Calculated properties

Within DFT (r2SCAN), Cu2TeS (space group P-4m2) is found to have a Cu 3d PDOS at EF (states/eV/Cu atom) of 0.37, a Te 5s PDOS at EF (states/eV/Te atom) of 0.016, a Te 5p PDOS at EF (states/eV/Te atom) of 0.92 and a S 3p PDOS at EF (states/eV/S atom) of 0.49. Within DFT (r2SCAN), Pd5AlP (space group No. 123) is found to have a Pd 4d PDOS at EF (states/eV/Pd atom) of 0.093, an Al 3p PDOS at EF (states/eV/Al atom) of 0.13 and a P 3p PDOS at EF (states/eV/P atom) of 0.18. CaZr3Rh4 (space group R-3m) was studied in DFT (r2SCAN), where its Ca 3d PDOS at EF (states/eV/Ca atom) equals 0.25, its Zr 4d PDOS at EF (states/eV/Zr atom) equals 0.60 and its Rh 4d PDOS at EF (states/eV/Rh atom) equals 0.51. CoPdZn2 (space group P4/mmm) was studied in DFT (r2SCAN), where its Co 3d PDOS at EF (states/eV/Co atom) equals 0.33, its Pd 4d PDOS at EF (states/eV/Pd atom) equals 0.19 and its Zn 3d PDOS at EF (states/eV/Zn atom) equals 0.008. Within DFT (r2SCAN), Ca2Pd2Sn (space group No. 71) is found to have a Ca 3d PDOS at EF (states/eV/Ca atom) of 0.29, a Pd 4d PDOS at EF (states/eV/Pd atom) of 0.22, a Sn 5s PDOS at EF (states/eV/Sn atom) of 0.031 and a Sn 5p PDOS at EF (states/eV/Sn atom) of 0.88. Ba3Zn2In3 (space group Cmcm) was studied in DFT (r2SCAN), where its Ba 5d PDOS at EF (states/eV/Ba atom) equals 0.66, its Zn 3d PDOS at EF (states/eV/Zn atom) equals 0.008, its In 5s PDOS at EF (states/eV/In atom) equals 0.028 and its In 5p PDOS at EF (states/eV/In atom) equals 0.59. Within DFT (r2SCAN), LaPd3Sn2 (space group No. 12) is found to have a La 5d PDOS at EF (states/eV/La atom) of 0.67, a La 4f PDOS at EF (states/eV/La atom) of 0.087, a Pd 4d PDOS at EF (states/eV/Pd atom) of 0.27, a Sn 5s PDOS at EF (states/eV/Sn atom) of 0.037 and a Sn 5p PDOS at EF (states/eV/Sn atom) of 0.52. BaMgPd2Ga2 (space group No. 164) was studied in DFT (r2SCAN), where its Ba 5d PDOS at EF (states/eV/Ba atom) equals 0.56, its Pd 4d PDOS at EF (states/eV/Pd atom) equals 0.23, its Ga 4s PDOS at EF (states/eV/Ga atom) equals 0.052 and its Ga 4p PDOS at EF (states/eV/Ga atom) equals 0.81. La2Pt4InGe3 (space group No. 115) was studied in DFT (r2SCAN), where its Ge 4p PDOS at EF (states/eV/Ge atom) equals 0.41. Rh6CuIn5 (space group No. 65) was studied in DFT (r2SCAN), where its Rh 4d PDOS at EF (states/eV/Rh atom) equals 0.27, its Cu 3d PDOS at EF (states/eV/Cu atom) equals 0.17, its In 5s PDOS at EF (states/eV/In atom) equals 0.011 and its In 5p PDOS at EF (states/eV/In atom) equals 0.097. Within DFT (r2SCAN), YbCd3O4 (space group No. 65) is found to have an Yb 5d PDOS at EF (states/eV/Yb atom) of 0.024, an Yb 4f PDOS at EF (states/eV/Yb atom) of 4.22, a Cd 4d PDOS at EF (states/eV/Cd atom) of 0.001 and an O 2p PDOS at EF (states/eV/O atom) of 0.054. Pd3Ga (space group No. 127) was studied in DFT (r2SCAN), where its Pd 4d PDOS at EF (states/eV/Pd atom) equals 0.39, its Ga 4s PDOS at EF (states/eV/Ga atom) equals 0.14 and its Ga 4p PDOS at EF (states/eV/Ga atom) equals 0.18. TlCu6S4 (space group I4/mmm) was studied in DFT (r2SCAN), where its Tl 6s PDOS at EF (states/eV/Tl atom) equals 0.020, its Tl 6p PDOS at EF (states/eV/Tl atom) equals 0.031, its Cu 3d PDOS at EF (states/eV/Cu atom) equals 0.36 and its S 3p PDOS at EF (states/eV/S atom) equals 0.53. Ta5In (space group No. 65) was studied in DFT (r2SCAN), where its Ta 5d PDOS at EF (states/eV/Ta atom) equals 0.87, its In 5s PDOS at EF (states/eV/In atom) equals 0.020 and its In 5p PDOS at EF (states/eV/In atom) equals 0.20. Within DFT (r2SCAN), Li2Pt (space group No. 191) is found to have a Pt 5d PDOS at EF (states/eV/Pt atom) of 0.21. Pt2PdSi (space group No. 63) was studied in DFT (r2SCAN), where its Pt 5d PDOS at EF (states/eV/Pt atom) equals 0.37, its Pd 4d PDOS at EF (states/eV/Pd atom) equals 0.28 and its Si 3p PDOS at EF (states/eV/Si atom) equals 0.29.